Computed values

## HfZrSn2Se8 in C2, No. 5, under biaxial strain of -3% in the (010) plane, other dimensions fixed
PET-MAD-S 1.6+D3(BJ) (machine-learned potential) results
E_strain: 5.856 meV per atom
average in-plane normal stress (+ tensile, − compressive): -1.094 GPa

## MoGeNi in I4mm, No. 107, fixed MoGeSi cell
LAK results
density of electronic states g(E) within roughly 0.2 eV on either side of the Fermi level: 1.049 states/eV per atom
Fermi velocity averaged over the Fermi surface: 2.958 10⁵ m/s